{"formula": "TiSrO", "sg": "P2/c", "xc": "r2SCAN", "largest atomic magnetic moment [μ_B]": 0.77}
{"formula": "Mn5TcCr4H10", "sg": "P4/m", "xc": "r2SCAN", "B0 [GPa]": 107}